Cs2NaCrI6 in P-3m1 was studied in r2SCAN+U+rVV10, where its formation energy relative to the convex hull equals 16 meV per atom, its theoretical density equals 4.50 g cm⁻³ and its SOC-corrected formation energy equals -1.231 eV atom⁻¹. Within r2SCAN+rVV10, Bi2CuSnSe5 in Cmc2_1 is found to have a shortest Cu–Se bond length of 2.38 Å, a shortest Bi–Se bond length of 2.76 Å and a shortest Sn–Se bond length of 2.77 Å. Within DFT (r2SCAN), InCr5Se8 in Cm is found to have an opposite-spin valence band edge below the VBM of 0.28 eV and a width of the fully spin-polarized energy window above the CBM of 0.69 eV. Ba2YOsO6 in Fm-3m was studied in DFT (r2SCAN), where its Curie–Weiss temperature equals -379 K. Experimentally, it has a Curie-Weiss temperature of -700 K (double perovskite). LaNi2Ga9 in P6/mmm was studied in DFT (r2SCAN) (remark: elastically unstable), where its theoretical density equals 7.09 g cm⁻³. Within DFT (r2SCAN), CsNaPtH6 in P312 is found to have a valence-band hole effective mass within the ab plane of 1.6 m0 and a hole effective mass along the c axis of 3.5 m0. Within DFT (r2SCAN), NbIn in I4/mmm is found to have a Fermi-level density of states of 0.74 per eV per atom. EuTiV2O8 in C2 was studied in DFT (r2SCAN), where its spontaneous magnetization equals 0.48 T and its spin polarization at the Fermi level equals 87 %. K2ErSbTe4 in P2/m was studied in hybrid DFT (HSE06) (remark: 4f levels left out), where its calculated min. direct gap equals 1.80 eV, its calculated band gap with SOC equals 1.60 eV and its calculated smallest same-k valence-to-conduction gap with SOC equals 1.62 eV. Cu2ZnSiSe4 in Pmn21 was studied in r2SCAN shifted to the HSE06 gap, where its refractive index na at 589 nm equals 2.84, its refractive index at 589 nm for light polarized along b equals 3.03 and its RI at 589 nm (along c) equals 3.04. CsC4O3SF9 in P21 was studied in r2SCAN+rVV10, where its 5p-projected electron count per Cs site in the occupied bands equals 6.0, its cesium 5p band centre (filled states only, valence band top at zero) equals -5.33 eV, its 2p-projected electron count per C site in the occupied bands equals 1.7, its carbon 2p band centre (filled states only, valence band top at zero) equals -7.63 eV, its 2p-projected electron count per O site in the occupied bands equals 4.9 and its oxygen 2p band centre (filled states only, valence band top at zero) equals -2.44 eV. Within DFT (r2SCAN), HoTm2YN4 in P2/m is found to have a valence-band separation Ev1 − Ev2 of 0.00 eV.